PET-OMAD-S (machine-learned potential) run on Hf4BP3 (Pm-3m), at 6 GPa finished: volume = 15.9 Å³/atom
SG4 run on tetragonal Al2Ni5Y (No. 139) finished: density of states within about 0.2 eV of the Fermi level = 0.379 states/eV per atom
HSE06 hybrid DFT run on hexagonal CuPd5 (No. 189) finished: volume = 14.6 Å³/atom
rev-vdW-DF2 run on triclinic ScICl (No. 1), -1.5% equibiaxial strain in (001) finished: volume = 27.9 Å³/atom
rev-vdW-DF2 run on monoclinic SnVHfS6 (No. 8) finished: formation energy = -1.01 eV/atom
PET-OMAD-S (machine-learned potential) run on MgCu5S3Te3 (P3m1) finished: elastic constant C44 = 2.25 GPa, Poisson's ratio (Hill average) = 0.468, longitudinal speed of sound in a polycrystal = 3.688 km/s, transverse speed of sound in a polycrystal = 0.911 km/s, elastic Debye temperature = 112.2 K
r2SCAN meta-GGA run on monoclinic IrLa4SeS2 (No. 10) finished: lattice constant a = 7.389 Å, lattice constant b = 4.170 Å, lattice constant c = 7.473 Å, density = 6.842 g/cm³, mean distance to the nearest neighbour = 2.929 Å, β of the conventional cell = 110.1 °
DFT (PBEsol) run on Cd3HgZn4Se8 (R3m), at 4.5 GPa (remark: doubtful: the gap is so narrow that the bands may be inverted) finished: electron effective mass = 0.05 m_e
MN12-SX run on monoclinic BiScSb2S3Te3 (No. 6) finished: theoretical band gap = 0.95 eV
PET-OMat-S (machine-learned potential) run on rhombohedral PdNiBe2O6 (No. 146) finished: shear modulus (Hill average) = 63.51 GPa, Young's modulus (Hill average) = 156.2 GPa, elastic constant C11 = 341.5 GPa, elastic constant C12 = 53.82 GPa, elastic constant C13 = 7.64 GPa, elastic constant C33 = 139.8 GPa
r2SCAN meta-GGA run on tetragonal WY2 (No. 139) finished: volume = 26.5 Å³/atom
DFT (PBEsol) run on trigonal BiMgKI6 (No. 149) finished: lattice constant a = 7.674 Å, lattice constant c = 7.583 Å, density = 4.439 g/cm³, mean distance to the nearest neighbour = 2.992 Å